Relaxed structures from a DFT study of interstitial O near the interface of amorphous Al2O3 on amorphous In3GaZn2O8

They can include metastable forms and reference structures, such as a clean host or a free molecule. Learned potentials proposed many of the starting structures, and made any amorphous part.

A periodic cell (Al52Ga10In30O159Zn20, charge +2), relaxed in r2SCAN:
271
Lattice="11 0 0 0 11 0 0 0 26.1985" pbc="T T T"
O 0.353 10.117 0.21
In 8.272 3.509 0.317
O 7.528 9.453 0.26
In 2.527 3.747 0.613
O 5.557 7.117 0.613
Zn 6.887 0.2 0.83
Zn 3.56 0.355 0.773
Ga 5.722 5.229 1.049
O 9.246 5.173 0.992
In 3.487 7.451 1.105
In 9.4 9.161 1.091
O 5.956 3.178 1.158
O 1.345 7.769 1.189
O 3.841 5.208 1.419
In 0.093 6.075 1.413
Zn 0.042 2.458 1.587
O 9.173 2.267 1.696
O 3.275 9.688 1.733
O 3.287 2.05 1.919
Zn 1.338 9.742 1.958
O 1.039 3.98 2.283
O 9.423 7.514 2.404
O 5.826 0.102 2.465
O 0.847 0.817 2.55
O 8.837 10.571 2.562
Zn 8.444 5.747 2.668
In 5.309 2.125 2.797
O 6.519 5.613 2.761
O 3.962 7.272 3.177
Zn 4.087 5.182 3.399
Ga 10.319 0.129 3.497
Ga 2.319 1.554 3.456
Zn 8.85 2.763 3.502
O 0.556 6.531 3.615
O 0.227 9.469 3.631
In 4.284 9.485 3.555
O 7.151 1.99 3.923
O 9.426 4.532 3.991
Ga 10.18 7.756 4.101
In 7.256 10.71 4.135
O 4.68 3.531 4.232
O 3.524 0.386 4.28
In 0.628 4.45 4.309
Zn 2.306 7.139 4.259
O 6.129 8.944 4.265
In 6.373 6.893 4.536
O 10.045 1.552 4.587
O 2.63 5.304 4.814
O 1.763 2.575 4.893
O 8.512 7.144 4.994
O 2.92 8.734 5.212
Zn 1.158 9.511 5.376
O 8.859 10.193 5.526
In 6.322 2.885 5.615
O 6.825 5.007 5.682
O 10.828 8.119 5.89
Zn 4.318 0.495 6.028
O 6.356 0.524 5.978
In 8.939 5.044 6.01
In 3.178 3.853 6.101
O 0.082 4.851 6.316
O 5.125 6.919 6.266
In 9.151 1.073 6.423
Zn 1.182 1.582 6.507
O 4.533 2.362 6.626
O 8.157 2.984 6.721
In 8.857 8.441 6.783
O 1.153 10.662 6.885
Zn 0.383 6.588 7.046
In 3.844 8.267 7.095
Zn 5.851 5.492 7.309
O 10.629 1.962 7.517
O 9.359 6.48 7.606
O 4.3 10.306 7.607
O 2.121 2.863 7.702
O 1.744 7.79 7.884
O 7.132 8.77 7.885
O 4.155 4.712 8.023
In 6.418 10.787 7.988
O 8.346 0.586 8.32
Ga 0.883 9.483 8.251
In 3.995 2.529 8.682
In 7.767 2.792 8.801
O 5.943 1.718 8.948
O 6.845 4.838 8.866
O 10.141 9.194 8.883
In 0.409 3.098 9.033
Zn 8.655 5.631 9.146
O 4.337 7.998 9.189
O 9.466 3.906 9.643
In 6.499 8.126 9.749
Zn 2.185 7.565 9.843
O 1.8 9.678 9.873
In 3.945 10.11 9.858
O 3.238 1.074 9.952
In 4.582 5.268 9.985
In 9.332 0.07 10.053
O 6.071 10.137 10.209
O 8.421 7.211 10.333
O 10.845 1.444 10.369
O 1.833 3.839 10.369
Ga 10.09 8.085 10.51
Zn 1.487 0.512 10.645
O 0.446 6.886 10.592
O 4.588 3.306 10.707
O 7.989 1.665 10.808
Zn 5.974 1.741 10.935
O 5.903 6.482 11.031
O 3.121 6.392 11.088
O 9.866 9.643 11.542
Ga 2.973 2.852 11.575
In 9.294 2.956 11.663
In 1.354 5.351 11.84
Zn 7.633 6.092 11.822
O 3.863 9.515 12.005
O 2.145 1.359 12.299
In 4.522 7.461 12.319
O 10.917 3.744 12.483
O 7.93 4.388 12.515
Zn 5.716 10.271 12.638
O 5.438 1.164 12.656
O 9.227 7.032 12.725
O 6.382 8.415 12.769
O 2.858 4.154 12.887
O 10.227 0.819 13.371
Ga 10.303 9.86 13.378
O 8.983 8.044 13.513
Ga 0.964 1.469 13.658
O 0.68 8.609 13.743
In 2.638 9.508 13.69
O 0.705 5.767 13.862
O 3.438 7.52 14.013
Ga 5.968 1.957 14.206
O 5.733 3.816 14.223
Al 7.571 4.168 14.248
Al 10.935 4.227 14.16
O 7.801 2.35 14.424
Zn 3.911 4.452 14.376
O 1.521 10.998 14.615
In 7.106 8.541 14.699
O 6.329 10.472 14.677
O 0.852 2.873 14.81
Al 0.715 7.19 14.84
O 9.393 4.499 14.953
O 9.366 9.96 14.997
O 7.279 5.733 15.28
In 9.154 1.065 15.351
O 10.161 7.245 15.772
O 3.125 9.351 15.772
O 5.24 1.563 15.924
O 4.053 5.741 15.907
Al 3.636 7.597 15.875
Al 8.959 5.929 15.957
O 5.61 7.661 15.988
O 1.883 6.84 16.104
Al 6.108 0.049 16.321
O 2.979 3.514 16.298
Al 1.885 10.494 16.33
Al 5.78 5.834 16.39
Al 9.771 8.919 16.384
Al 1.213 2.635 16.588
Al 2.34 5.186 16.691
O 8.072 8.412 16.671
O 10.375 2.047 16.783
O 7.773 0.391 16.853
O 2.046 1.128 16.924
O 0.322 9.67 16.95
Al 4.523 2.854 16.96
O 0.597 4.32 17.052
O 5.745 4.157 17.198
O 5.49 9.818 17.422
Al 9.76 3.563 17.491
O 8.86 5.129 17.511
Al 6.519 8.244 17.542
O 8.024 2.865 17.891
O 3.817 7.724 17.872
O 6.611 6.376 17.986
Al 7.243 4.44 18.145
O 2.585 10.237 18.234
Al 7.872 1.21 18.41
O 2.506 5.312 18.442
Al 4.076 9.376 18.369
O 4.187 2.025 18.463
Al 2.518 1.123 18.744
Al 0.828 9.611 18.703
O 1.398 2.584 18.799
Al 2.692 6.953 18.984
Al 1.092 4.38 19.126
O 6.431 0.581 19.218
O 1.306 7.987 19.193
O 10.17 3.496 19.264
O 6.803 8.528 19.283
O 10.13 9.091 19.281
O 9.303 0.872 19.404
O 0.007 5.747 19.504
O 0.781 0.213 19.569
Al 10.861 1.842 19.563
Al 7.194 6.799 19.727
O 7.488 4.744 19.899
Al 10.643 7.441 19.95
Al 5.033 1.534 19.979
Al 9.409 5.044 20.055
O 8.902 6.816 20.084
O 4.506 9.353 20.161
Al 6.348 9.98 20.337
Al 9.446 10.339 20.295
O 3.328 0.873 20.419
O 3.424 6.773 20.565
O 1.833 4.306 20.9
O 5.906 6.388 20.892
O 5.878 2.835 20.957
O 7.944 10.2 21.112
O 0.416 1.908 21.293
Al 6.085 4.639 21.332
Al 4.804 7.762 21.322
O 5.525 0.356 21.434
Al 0.924 0.194 21.491
Al 3.758 10.464 21.519
O 2.041 9.824 21.561
O 9.768 4.663 21.747
Al 2.932 5.49 21.655
O 0.133 7.425 21.661
O 10.39 10.392 21.759
O 6.146 8.774 21.988
Al 1.371 3.09 22.1
O 4.342 4.56 22.213
Al 6.424 1.687 22.282
Al 1.686 8.162 22.421
Al 0.129 5.758 22.595
O 3.607 8.296 22.595
O 8.114 2.161 22.69
Al 7.547 9.511 22.688
O 7.146 4.787 22.829
O 1.905 6.322 22.812
Al 8.707 3.889 22.929
O 2.761 2.385 22.985
O 0.687 4.065 23.336
O 3.935 10.889 23.34
O 0.977 0.42 23.454
Al 4.114 3.386 23.523
O 8.98 8.86 23.499
Al 10.443 9.983 23.461
O 7.018 0.002 23.643
O 5.556 2.359 23.696
Al 2.614 0.863 23.901
O 0.737 8.804 23.889
O 10.07 5.934 23.993
O 5.001 6.42 24.049
Al 8.361 1.26 24.248
Al 6.539 5.725 24.233
Al 4.115 7.873 24.219
Al 5.364 10.751 24.386
Al 9.275 7.369 24.492
O 9.784 0.284 24.589
O 9.278 3.445 24.568
O 7.56 7.066 24.849
O 5.36 9.05 24.834
Al 10.972 4.043 24.93
O 3.981 3.381 25.299
Al 0.47 0.686 25.368
O 2.797 8.033 25.359
O 2.293 0.725 25.584
Al 5.648 2.569 25.609
O 6.553 4.565 25.571
O 7.417 1.748 25.668
Al 1.009 8.437 25.654
O 0.368 2.432 25.827
Al 6.536 8.166 25.831
O 5.148 0.737 25.851
O 10.246 7.822 25.882
O 1.024 5.019 25.99

A periodic cell (Al52Ga10In30O159Zn20, charge +2), relaxed in r2SCAN:
271
Lattice="11 0 0 0 11 0 0 0 26.1985" pbc="T T T"
O 0.353 10.117 0.21
In 8.272 3.509 0.317
O 7.528 9.453 0.26
In 2.527 3.747 0.613
O 5.557 7.117 0.613
Zn 6.887 0.2 0.83
Zn 3.56 0.355 0.773
Ga 5.722 5.229 1.049
O 9.246 5.173 0.992
In 3.488 7.451 1.105
In 9.401 9.161 1.091
O 5.957 3.178 1.158
O 1.345 7.769 1.189
O 3.842 5.208 1.419
In 0.094 6.075 1.413
Zn 0.042 2.458 1.588
O 9.173 2.267 1.697
O 3.276 9.688 1.733
O 3.287 2.05 1.919
Zn 1.338 9.742 1.958
O 1.039 3.981 2.283
O 9.424 7.514 2.404
O 5.826 0.102 2.465
O 0.847 0.817 2.55
O 8.837 10.571 2.562
Zn 8.445 5.747 2.668
In 5.309 2.125 2.797
O 6.519 5.613 2.761
O 3.963 7.272 3.178
Zn 4.086 5.182 3.399
Ga 10.319 0.129 3.497
Ga 2.318 1.554 3.457
Zn 8.85 2.763 3.502
O 0.556 6.531 3.616
O 0.227 9.469 3.631
In 4.284 9.486 3.555
O 7.152 1.99 3.923
O 9.427 4.532 3.992
Ga 10.18 7.756 4.101
In 7.256 10.71 4.136
O 4.68 3.531 4.232
O 3.525 0.386 4.28
In 0.629 4.45 4.309
Zn 2.306 7.139 4.259
O 6.129 8.944 4.265
In 6.373 6.893 4.535
O 10.046 1.553 4.587
O 2.63 5.304 4.814
O 1.763 2.576 4.893
O 8.512 7.144 4.994
O 2.921 8.735 5.212
Zn 1.158 9.511 5.377
O 8.859 10.193 5.526
In 6.322 2.885 5.614
O 6.824 5.007 5.682
O 10.828 8.119 5.89
Zn 4.319 0.495 6.028
O 6.356 0.524 5.978
In 8.938 5.045 6.01
In 3.179 3.853 6.101
O 0.081 4.851 6.316
O 5.125 6.919 6.266
In 9.151 1.073 6.423
Zn 1.182 1.582 6.507
O 4.533 2.362 6.626
O 8.157 2.984 6.721
In 8.857 8.441 6.783
O 1.154 10.662 6.885
Zn 0.383 6.588 7.046
In 3.843 8.267 7.095
Zn 5.851 5.492 7.308
O 10.629 1.96 7.517
O 9.358 6.481 7.606
O 4.3 10.306 7.607
O 2.121 2.864 7.702
O 1.744 7.79 7.884
O 7.132 8.77 7.885
O 4.155 4.713 8.023
In 6.418 10.787 7.988
O 8.346 0.587 8.321
Ga 0.883 9.483 8.252
In 3.995 2.53 8.682
In 7.766 2.793 8.8
O 5.943 1.719 8.949
O 6.845 4.838 8.866
O 10.141 9.195 8.883
In 0.409 3.098 9.032
Zn 8.655 5.632 9.146
O 4.337 7.998 9.189
O 9.466 3.907 9.643
In 6.499 8.126 9.749
Zn 2.185 7.565 9.843
O 1.8 9.678 9.873
In 3.945 10.111 9.858
O 3.238 1.075 9.952
In 4.582 5.268 9.984
In 9.332 0.071 10.053
O 6.071 10.137 10.21
O 8.42 7.211 10.332
O 10.844 1.445 10.369
O 1.832 3.84 10.369
Ga 10.09 8.086 10.51
Zn 1.487 0.513 10.645
O 0.446 6.887 10.592
O 4.588 3.306 10.707
O 7.989 1.666 10.808
Zn 5.974 1.741 10.936
O 5.903 6.482 11.031
O 3.121 6.392 11.088
O 9.867 9.643 11.542
Ga 2.972 2.852 11.575
In 9.294 2.958 11.662
In 1.354 5.352 11.84
Zn 7.634 6.093 11.823
O 3.863 9.515 12.005
O 2.145 1.359 12.299
In 4.523 7.461 12.319
O 10.917 3.744 12.484
O 7.93 4.389 12.515
Zn 5.716 10.271 12.638
O 5.439 1.164 12.656
O 9.228 7.032 12.725
O 6.382 8.414 12.769
O 2.858 4.154 12.887
O 10.228 0.818 13.372
Ga 10.303 9.859 13.378
O 8.984 8.044 13.513
Ga 0.964 1.469 13.659
O 0.681 8.609 13.744
In 2.638 9.507 13.691
O 0.706 5.767 13.863
O 3.439 7.52 14.014
Ga 5.968 1.957 14.206
O 5.734 3.816 14.224
Al 7.572 4.168 14.248
Al 10.936 4.227 14.161
O 7.802 2.35 14.424
Zn 3.912 4.452 14.375
O 1.522 10.998 14.615
In 7.107 8.54 14.699
O 6.33 10.472 14.677
O 0.852 2.873 14.81
Al 0.715 7.19 14.841
O 9.393 4.499 14.954
O 9.367 9.96 14.997
O 7.28 5.733 15.28
In 9.154 1.065 15.351
O 10.162 7.245 15.772
O 3.126 9.351 15.773
O 5.24 1.563 15.924
O 4.053 5.74 15.907
Al 3.637 7.597 15.875
Al 8.959 5.929 15.957
O 5.611 7.661 15.988
O 1.883 6.84 16.104
Al 6.109 0.048 16.321
O 2.979 3.514 16.298
Al 1.885 10.493 16.33
Al 5.78 5.833 16.39
Al 9.771 8.919 16.384
Al 1.213 2.635 16.588
Al 2.34 5.186 16.691
O 8.072 8.411 16.671
O 10.376 2.047 16.783
O 7.773 0.391 16.853
O 2.046 1.127 16.924
O 0.322 9.67 16.95
Al 4.523 2.854 16.96
O 0.597 4.32 17.052
O 5.746 4.157 17.198
O 5.49 9.818 17.422
Al 9.761 3.563 17.491
O 8.861 5.129 17.512
Al 6.52 8.244 17.542
O 8.024 2.865 17.892
O 3.818 7.724 17.872
O 6.611 6.376 17.986
Al 7.243 4.44 18.145
O 2.586 10.236 18.234
Al 7.873 1.21 18.41
O 2.506 5.312 18.442
Al 4.077 9.376 18.369
O 4.188 2.025 18.463
Al 2.518 1.123 18.745
Al 0.829 9.611 18.703
O 1.398 2.584 18.8
Al 2.692 6.953 18.985
Al 1.093 4.38 19.126
O 6.431 0.581 19.218
O 1.307 7.987 19.193
O 10.17 3.496 19.265
O 6.803 8.528 19.283
O 10.13 9.091 19.281
O 9.303 0.872 19.405
O 0.007 5.747 19.504
O 0.782 0.213 19.569
Al 10.861 1.842 19.564
Al 7.194 6.799 19.727
O 7.489 4.744 19.899
Al 10.643 7.44 19.95
Al 5.033 1.534 19.979
Al 9.409 5.044 20.055
O 8.902 6.816 20.084
O 4.506 9.353 20.161
Al 6.348 9.98 20.337
Al 9.446 10.338 20.295
O 3.329 0.873 20.419
O 3.424 6.773 20.565
O 1.834 4.306 20.9
O 5.907 6.388 20.893
O 5.878 2.835 20.957
O 7.944 10.2 21.112
O 0.417 1.908 21.293
Al 6.085 4.639 21.333
Al 4.804 7.762 21.323
O 5.525 0.355 21.434
Al 0.924 0.194 21.491
Al 3.758 10.464 21.519
O 2.041 9.824 21.561
O 9.768 4.663 21.748
Al 2.932 5.49 21.655
O 0.133 7.425 21.661
O 10.39 10.392 21.76
O 6.147 8.774 21.988
Al 1.371 3.09 22.101
O 4.342 4.559 22.213
Al 6.424 1.687 22.282
Al 1.686 8.162 22.421
Al 0.13 5.758 22.596
O 3.608 8.297 22.595
O 8.114 2.16 22.69
Al 7.547 9.511 22.689
O 7.147 4.787 22.829
O 1.905 6.322 22.812
Al 8.707 3.889 22.929
O 2.762 2.385 22.985
O 0.687 4.065 23.336
O 3.935 10.889 23.34
O 0.977 0.42 23.455
Al 4.114 3.386 23.524
O 8.98 8.86 23.499
Al 10.444 9.983 23.461
O 7.018 0.002 23.643
O 5.557 2.359 23.696
Al 2.614 0.863 23.902
O 0.737 8.804 23.889
O 10.071 5.934 23.994
O 5.001 6.42 24.049
Al 8.361 1.26 24.248
Al 6.539 5.725 24.234
Al 4.115 7.873 24.219
Al 5.364 10.751 24.386
Al 9.275 7.369 24.493
O 9.784 0.284 24.589
O 9.278 3.446 24.568
O 7.56 7.066 24.849
O 5.36 9.05 24.834
Al 10.972 4.044 24.93
O 3.981 3.381 25.299
Al 0.47 0.687 25.368
O 2.797 8.033 25.359
O 2.293 0.725 25.584
Al 5.649 2.569 25.609
O 6.553 4.565 25.571
O 7.417 1.748 25.668
Al 1.01 8.437 25.654
O 0.368 2.432 25.827
Al 6.537 8.166 25.831
O 5.148 0.737 25.851
O 10.247 7.823 25.882
O 1.024 5.019 25.99

A periodic cell (Al52Ga10In30O159Zn20, charge +2), relaxed in r2SCAN:
271
Lattice="11 0 0 0 11 0 0 0 26.1985" pbc="T T T"
O 0.363 10.122 0.21
In 8.288 3.499 0.318
O 7.524 9.446 0.271
In 2.537 3.749 0.606
O 5.566 7.109 0.619
Zn 6.87 0.193 0.829
Zn 3.56 0.367 0.775
O 9.261 5.166 1.006
Ga 5.731 5.223 1.051
In 3.493 7.447 1.102
In 9.39 9.148 1.12
O 5.965 3.177 1.162
O 1.345 7.764 1.195
O 3.85 5.203 1.421
In 0.107 6.066 1.441
Zn 0.045 2.495 1.584
O 9.179 2.282 1.734
O 3.281 9.694 1.734
O 3.299 2.066 1.919
Zn 1.343 9.738 1.95
O 1.04 4.013 2.299
O 9.406 7.507 2.443
O 5.831 0.116 2.475
O 0.855 0.843 2.541
O 8.837 10.574 2.583
Zn 8.451 5.725 2.678
In 5.326 2.139 2.816
O 6.524 5.603 2.772
O 3.963 7.266 3.171
Zn 4.099 5.185 3.4
Ga 10.338 0.153 3.471
Ga 2.332 1.565 3.451
Zn 8.859 2.767 3.545
O 0.214 9.476 3.613
In 4.293 9.492 3.557
O 0.551 6.545 3.65
O 7.161 1.994 3.96
O 9.432 4.538 4.031
Ga 10.156 7.759 4.142
O 4.687 3.537 4.249
O 6.146 8.933 4.23
In 7.257 10.708 4.153
O 3.529 0.399 4.282
In 0.631 4.468 4.34
Zn 2.317 7.145 4.26
In 6.394 6.89 4.545
O 10.059 1.526 4.625
O 2.64 5.317 4.833
O 1.769 2.592 4.884
O 8.507 7.148 5.059
O 2.963 8.728 5.207
Zn 1.186 9.48 5.318
O 8.798 10.16 5.608
In 6.326 2.869 5.666
O 6.817 4.996 5.715
O 10.825 8.138 5.912
O 6.326 0.507 5.979
Zn 4.284 0.525 6.053
In 3.213 3.875 6.11
In 8.932 5.057 6.057
O 5.205 6.997 6.309
O 0.081 4.83 6.366
In 9.15 1.047 6.453
Zn 1.188 1.577 6.46
O 4.519 2.381 6.667
O 8.201 2.975 6.735
O 1.264 10.664 6.782
In 8.839 8.438 6.888
Zn 0.382 6.599 7.053
In 3.875 8.293 7.124
Zn 5.839 5.518 7.329
O 10.701 1.73 7.62
O 4.283 10.33 7.624
O 2.104 2.859 7.65
O 9.366 6.485 7.66
O 1.78 7.806 7.855
In 6.407 10.777 7.992
O 4.196 4.754 8.116
O 7.209 8.801 8.186
Ga 0.957 9.528 8.178
O 8.346 0.591 8.352
O 5.947 1.749 8.828
In 3.95 2.643 8.764
In 7.759 2.796 8.817
O 10.204 9.234 8.809
O 6.87 4.855 8.887
In 0.363 3.134 8.965
Zn 8.634 5.69 9.249
O 4.261 8.082 9.283
O 9.443 3.906 9.595
Zn 2.412 7.382 9.744
O 1.75 9.88 9.793
In 3.876 10.124 9.86
In 9.41 0.085 10.046
O 3.347 1.16 10.143
O 1.93 3.733 10.131
In 5.008 5.163 10.107
In 6.733 8.361 10.198
O 5.988 10.376 10.222
Ga 10.312 8.087 10.352
O 10.812 1.54 10.474
O 8.649 7.234 10.474
O 0.691 6.925 10.551
Zn 1.466 0.621 10.659
O 4.852 3.207 10.718
Zn 6.094 1.44 10.822
O 8.034 1.627 10.847
O 3.352 6.203 11.063
O 6.133 6.541 11.174
O 9.947 9.562 11.522
In 9.341 3.007 11.658
In 1.623 5.09 11.671
Ga 3.541 2.285 11.809
O 3.686 9.532 11.994
Zn 7.999 6.325 12.154
In 4.538 7.511 12.241
O 10.875 4.191 12.342
O 2.156 1.096 12.412
O 7.971 4.465 12.529
O 6.31 8.727 12.501
O 5.096 1.326 12.641
O 3.043 3.788 12.743
Zn 5.358 10.392 12.807
Ga 9.91 8.966 13.29
O 10.143 1.961 13.531
O 8.657 7.599 13.492
In 2.403 9.422 13.643
Ga 0.968 1.414 13.722
O 0.58 8.288 13.741
O 1.761 5.787 13.785
O 3.585 7.634 14.001
Al 10.743 3.797 14.066
Ga 5.769 2.088 14.207
O 5.6 3.93 14.193
Al 7.487 4.173 14.219
Zn 3.72 4.537 14.332
O 7.58 2.35 14.394
O 0.525 5.42 14.452
In 7.066 8.541 14.527
O 6.21 10.472 14.62
O 1.18 10.854 14.611
O 1.123 2.909 14.762
O 9.387 9.999 14.768
O 9.322 4.383 14.965
Al 0.676 7.084 15.032
In 9.07 1.133 15.242
O 7.245 5.697 15.28
O 3.008 9.384 15.716
O 5.156 1.582 15.912
O 4.027 5.774 15.879
Al 8.941 5.896 15.887
O 10.107 7.268 15.872
Al 3.646 7.658 15.853
O 5.61 7.692 15.925
O 1.91 6.903 16.229
Al 6.063 0.07 16.264
Al 9.696 9.001 16.281
Al 1.767 10.498 16.305
O 2.991 3.556 16.35
Al 5.762 5.852 16.356
O 10.38 2.099 16.65
Al 1.244 2.665 16.555
O 8 8.599 16.57
Al 2.354 5.213 16.728
O 7.741 0.43 16.767
O 2.034 1.128 16.877
Al 4.515 2.886 16.981
O 0.218 9.711 16.961
O 0.617 4.319 17.12
O 5.733 4.182 17.199
O 5.441 9.863 17.384
Al 9.767 3.572 17.451
O 8.865 5.139 17.479
Al 6.507 8.301 17.474
O 8.024 2.868 17.848
O 6.622 6.422 17.932
O 3.84 7.76 17.861
Al 7.257 4.452 18.103
O 2.539 10.239 18.223
Al 7.867 1.212 18.357
Al 4.055 9.413 18.364
O 4.178 2.022 18.458
O 2.525 5.323 18.474
Al 2.508 1.116 18.722
Al 0.779 9.611 18.7
O 1.391 2.561 18.807
Al 2.692 6.984 18.958
Al 1.087 4.374 19.101
O 6.434 0.591 19.195
O 10.152 3.488 19.245
O 1.285 7.989 19.172
O 6.799 8.566 19.234
O 10.114 9.09 19.322
O 9.293 0.872 19.364
O 0.003 5.737 19.528
O 0.751 0.205 19.586
Al 10.852 1.846 19.57
Al 7.183 6.832 19.67
O 7.477 4.745 19.863
Al 10.627 7.439 19.937
Al 5.031 1.538 19.966
Al 9.392 5.036 20.044
O 8.888 6.813 20.064
O 4.501 9.373 20.153
Al 6.35 9.995 20.314
Al 9.441 10.36 20.298
O 3.323 0.871 20.404
O 3.412 6.802 20.55
O 5.903 6.405 20.849
O 5.873 2.847 20.941
O 1.829 4.3 20.889
O 7.936 10.216 21.109
O 0.404 1.911 21.301
Al 6.088 4.657 21.297
Al 4.798 7.774 21.302
O 5.525 0.369 21.423
Al 0.914 0.196 21.493
Al 3.754 10.478 21.512
Al 2.929 5.495 21.615
O 2.038 9.829 21.57
O 9.746 4.668 21.748
O 0.126 7.427 21.655
O 10.374 10.41 21.775
O 6.144 8.775 21.97
Al 1.371 3.093 22.095
O 4.34 4.575 22.191
Al 6.414 1.708 22.266
Al 1.688 8.17 22.418
Al 0.123 5.752 22.581
O 3.61 8.291 22.596
O 8.107 2.149 22.7
Al 7.545 9.504 22.674
O 7.136 4.788 22.811
O 1.898 6.324 22.779
Al 8.69 3.877 22.925
O 2.766 2.394 22.98
O 0.685 4.071 23.328
O 3.933 10.894 23.337
O 0.978 0.424 23.466
Al 4.118 3.405 23.511
O 8.977 8.855 23.495
Al 10.44 9.983 23.469
O 5.558 2.369 23.688
O 7.013 10.978 23.652
Al 2.616 0.877 23.904
O 0.732 8.798 23.89
O 10.111 5.955 24.008
O 4.998 6.407 24.065
Al 8.334 1.217 24.244
Al 6.541 5.716 24.23
Al 4.113 7.862 24.218
Al 5.357 10.741 24.385
Al 9.28 7.373 24.498
O 9.779 0.28 24.595
O 9.269 3.496 24.569
O 7.564 7.057 24.846
O 5.355 9.04 24.838
Al 10.963 4.082 24.922
O 3.989 3.392 25.29
Al 0.467 0.7 25.369
O 2.792 8.024 25.359
O 2.294 0.761 25.59
Al 5.655 2.578 25.603
O 6.561 4.554 25.569
O 7.422 1.743 25.669
Al 1.003 8.436 25.658
O 5.149 0.739 25.845
O 0.344 2.449 25.826
Al 6.538 8.158 25.829
O 10.236 7.835 25.898
O 1.034 5.025 25.997
